Calculated properties

O interstitial at the a-SiO₂/a-InGaZnO₄ interface, structural model 2, 1.1 Å into the amorphous SiO2 from interface 2, bonded to 1 In + 1 O at charge +1, bonded to 3 In at charge -2
functional: TASK
remark: one site in one model; a metastable level in HSE06; the glass itself may hold the carrier; includes a wider rearrangement of the stack; the defect moves or rebonds away from this site; not converged with the cell's size; the same calculation in HSE06 missed its lab check
Fermi level above the amorphous InGaZnO₄ VBM at which charge states -1 and -2 have equal formation energy: 0.02 eV

near-interfacial O_i defect in an a-Al₂O₃/a-InGaZnO₄ stack, 4.4 Å into the amorphous InGaZnO4 from interface 1, bonded to 2 O at charge +2, bonded to 2 Ga + 1 Zn at charge -2
functional: TASK
remark: one site in one model; the glass itself may hold the carrier; includes a wider rearrangement of the stack; the defect moves or rebonds away from this site; not converged with the cell's size; the same calculation in HSE06 missed its lab check
Fermi level above the amorphous InGaZnO₄ VBM at which charge states 0 and -2 have equal formation energy: 0.69 eV